Computed values

Cr2 Ge2 Y1 (I4/mmm, no. 139); mBEEF; net magnetic moment μ: 0.00 μB/atom
wurtzite-derived Zn2PN3, -1% biaxial strain parallel to (001); r2SCAN meta-GGA; strain-induced change in total energy: 2.769 meV atom⁻¹; average in-plane stress (σxx + σyy)/2 (tensile > 0): -4.170 GPa
C6 Fe1 Mn1 N6 Rb2 (Fm-3m, no. 225), -0.5% [111] uniaxial strain; DFT (PBEsol); calculated band gap: 0.00 eV
Cu1 Pd2 Sn1 (Pmmm, no. 47); PET-MAD-S 1.6 (machine-learned potential); formation enthalpy: -0.33 eV/atom
Pb5 S3 Sn1 Te3 (P3m1, no. 156); DFT (PBEsol) (remark: doubtful: the gap is so narrow that the bands may be inverted); reciprocal of the direction-averaged inverse hole effective mass: 0.145 m_0
Mn2 S3 (R-3c, no. 167); r²SCAN+SOC; electronic DOS in a window of about ±0.2 eV centered on the Fermi energy: 0.472 states/eV per atom; maximum spin magnetic moment on a single atom: 2.922 μB; largest absolute orbital contribution to an atom's magnetic moment: 0.004 μB
tetragonal perovskite BaZrS3; PET-MAD-S 1.6 (machine-learned potential); atomic volume: 25.1 Å^3/atom
HfMo2Se8 (P-3m1); OFR2 (remark: doubtful: it includes the strain energy of another functional's geometry); formation enthalpy: -0.31 eV/atom